r²SCAN+rVV10 run on C15H22O3 (space group #1) finished: second-order elastic constant C11 = 20.2 GPa, second-order elastic constant C12 = 6.3 GPa, second-order elastic constant C13 = 11.2 GPa, second-order elastic constant C22 = 21.7 GPa, second-order elastic constant C23 = 5.7 GPa, second-order elastic constant C33 = 23.5 GPa
DFT (r2SCAN) run on GaY3S6 (space group #36) finished: second-order elastic constant C11 = 140 GPa, second-order elastic constant C12 = 37.4 GPa, second-order elastic constant C13 = 43.6 GPa, second-order elastic constant C22 = 115 GPa, second-order elastic constant C23 = 35.4 GPa, second-order elastic constant C33 = 141 GPa
r²SCAN+rVV10 run on C11H10CrO3 (space group #11) finished: second-order elastic constant C46 = 0.4 GPa
r²SCAN+U run on gamma-MnO(OH) (space group P21/c) finished: second-order elastic constant C11 = 204 GPa, second-order elastic constant C12 = 50.8 GPa, second-order elastic constant C13 = 90.2 GPa, second-order elastic constant C22 = 164 GPa, second-order elastic constant C23 = 56.4 GPa, second-order elastic constant C33 = 262 GPa
DFT (r2SCAN) run on Sn3Co2Te3 (space group #148) finished: second-order elastic constant C15 = -0.6 GPa
DFT (r2SCAN) run on In2S3 (space group #70) finished: second-order elastic constant C44 = 28.6 GPa, second-order elastic constant C55 = 23.0 GPa, second-order elastic constant C66 = 35.9 GPa
DFT (r2SCAN) run on K2S3O6 (space group #62) finished: second-order elastic constant C44 = 8.0 GPa, second-order elastic constant C55 = 7.8 GPa, second-order elastic constant C66 = 7.6 GPa
DFT (r2SCAN) run on GaIn4Ba (space group #63) finished: second-order elastic constant C44 = 3.6 GPa, second-order elastic constant C55 = 9.4 GPa, second-order elastic constant C66 = 12.0 GPa
DFT (r2SCAN) run on In4PtLa (space group #63) finished: second-order elastic constant C44 = 27.0 GPa, second-order elastic constant C55 = 51.7 GPa, second-order elastic constant C66 = 32.1 GPa
DFT (r2SCAN) run on Ti2SrF11 (space group #2) finished: second-order elastic constant C24 = -13.6 GPa, second-order elastic constant C25 = 5.7 GPa, second-order elastic constant C26 = -4.4 GPa, second-order elastic constant C34 = -7.8 GPa, second-order elastic constant C35 = 2.6 GPa, second-order elastic constant C36 = 4.5 GPa
r²SCAN+rVV10 run on BiMgBaF (space group #129) finished: second-order elastic constant C11 = 89.5 GPa, second-order elastic constant C12 = 17.4 GPa, second-order elastic constant C13 = 30.6 GPa, second-order elastic constant C33 = 48.4 GPa, second-order elastic constant C44 = 31.4 GPa, second-order elastic constant C66 = 23.7 GPa
r²SCAN+U run on Cr2YSr3O8 (space group #1) finished: second-order elastic constant C24 = 3.5 GPa, second-order elastic constant C25 = 0.5 GPa, second-order elastic constant C26 = -3.3 GPa, second-order elastic constant C34 = 0.0 GPa, second-order elastic constant C35 = -0.1 GPa, second-order elastic constant C36 = -5.3 GPa
r²SCAN+U run on CrMn2SrF8 (space group #65) finished: second-order elastic constant C11 = 149 GPa, second-order elastic constant C12 = 12.6 GPa, second-order elastic constant C13 = 74.4 GPa, second-order elastic constant C22 = 125 GPa, second-order elastic constant C23 = 39.5 GPa, second-order elastic constant C33 = 158 GPa
DFT (r2SCAN) run on La4Ir2In5 (space group P2/m) finished: second-order elastic constant C11 = 102 GPa, second-order elastic constant C12 = 41.5 GPa, second-order elastic constant C13 = 44.9 GPa, second-order elastic constant C22 = 80.7 GPa, second-order elastic constant C23 = 53.6 GPa, second-order elastic constant C33 = 94.6 GPa
r²SCAN+rVV10 run on Y3SbAs2 (space group #71) finished: second-order elastic constant C44 = 36.7 GPa, second-order elastic constant C55 = 79.6 GPa, second-order elastic constant C66 = 38.0 GPa
DFT (r2SCAN) run on Ca2PdSn6 (space group Amm2) finished: second-order elastic constant C44 = 22.8 GPa, second-order elastic constant C55 = 19.0 GPa, second-order elastic constant C66 = 35.7 GPa
DFT (r2SCAN) run on AlNi6W (space group #123) finished: second-order elastic constant C11 = 326 GPa, second-order elastic constant C12 = 185 GPa, second-order elastic constant C13 = 187 GPa, second-order elastic constant C33 = 314 GPa, second-order elastic constant C44 = 137 GPa, second-order elastic constant C66 = 140 GPa
DFT (r2SCAN) run on Sr2La4Mg2RuO12 (space group I4/mmm) finished: second-order elastic constant C11 = 291 GPa, second-order elastic constant C12 = 46.1 GPa, second-order elastic constant C13 = 91.6 GPa, second-order elastic constant C33 = 271 GPa, second-order elastic constant C44 = 74.7 GPa, second-order elastic constant C66 = 71.7 GPa
r²SCAN+rVV10 run on C12H10ClIN2 (space group #2) finished: second-order elastic constant C24 = 3.6 GPa, second-order elastic constant C25 = 1.2 GPa, second-order elastic constant C26 = 0.8 GPa, second-order elastic constant C34 = 8.0 GPa, second-order elastic constant C35 = -1.2 GPa, second-order elastic constant C36 = 0.1 GPa
r²SCAN+rVV10 run on C13H24OS2 (space group #4) finished: second-order elastic constant C46 = 1.5 GPa
r²SCAN+U+rVV10 run on VAl2Cl8 (space group #15) finished: second-order elastic constant C44 = 8.4 GPa, second-order elastic constant C55 = 12.2 GPa, second-order elastic constant C66 = 7.9 GPa, second-order elastic constant C15 = -7.9 GPa, second-order elastic constant C25 = -0.8 GPa, second-order elastic constant C35 = -4.9 GPa
r²SCAN+U run on V2MnBaO8 (space group #147) finished: second-order elastic constant C15 = 1.8 GPa
DFT (r2SCAN) run on ordered Ba0.5Sr0.5In (space group #25) finished: second-order elastic constant C44 = 8.0 GPa, second-order elastic constant C55 = 11.8 GPa, second-order elastic constant C66 = 30.1 GPa
DFT (r2SCAN) run on NbSrBa2O6 (space group #14) finished: second-order elastic constant C46 = 8.2 GPa
r²SCAN+U run on VCaF5 (space group #15) finished: second-order elastic constant C11 = 186 GPa, second-order elastic constant C12 = 22.7 GPa, second-order elastic constant C13 = 61.2 GPa, second-order elastic constant C22 = 151 GPa, second-order elastic constant C23 = 54.5 GPa, second-order elastic constant C33 = 121 GPa
r²SCAN+rVV10 run on Mg3Sb2 (space group P-3m1) finished: second-order elastic constant C11 = 83.3 GPa, second-order elastic constant C12 = 40.9 GPa, second-order elastic constant C13 = 22.5 GPa, second-order elastic constant C33 = 88.3 GPa, second-order elastic constant C44 = 17.7 GPa, second-order elastic constant C14 = -6.8 GPa
r²SCAN+rVV10 run on C8H8Br4 (space group #14) finished: second-order elastic constant C44 = 9.3 GPa, second-order elastic constant C55 = 7.6 GPa, second-order elastic constant C66 = 9.1 GPa, second-order elastic constant C15 = 1.5 GPa, second-order elastic constant C25 = 0.2 GPa, second-order elastic constant C35 = 2.9 GPa
DFT (r2SCAN) run on Au4ZnSn (space group P2/m) finished: second-order elastic constant C46 = 7.5 GPa
DFT (r2SCAN) run on SnWNb6 (space group #200) finished: second-order elastic constant C11 = 336 GPa, second-order elastic constant C12 = 116 GPa, second-order elastic constant C44 = 68.5 GPa
DFT (r2SCAN) run on NiCo3Hf2 (space group #166) finished: second-order elastic constant C11 = 315 GPa, second-order elastic constant C12 = 158 GPa, second-order elastic constant C13 = 107 GPa, second-order elastic constant C33 = 247 GPa, second-order elastic constant C44 = 74.2 GPa, second-order elastic constant C14 = 14.8 GPa
DFT (r2SCAN) run on Rb3Ca2H7 (space group I4/mmm) finished: second-order elastic constant C11 = 47.3 GPa, second-order elastic constant C12 = 8.8 GPa, second-order elastic constant C13 = 9.2 GPa, second-order elastic constant C33 = 41.7 GPa, second-order elastic constant C44 = 12.7 GPa, second-order elastic constant C66 = 16.5 GPa
DFT (r2SCAN) run on CuYSe2 (space group #10) finished: second-order elastic constant C11 = 111 GPa, second-order elastic constant C12 = 37.9 GPa, second-order elastic constant C13 = 31.8 GPa, second-order elastic constant C22 = 122 GPa, second-order elastic constant C23 = 31.6 GPa, second-order elastic constant C33 = 104 GPa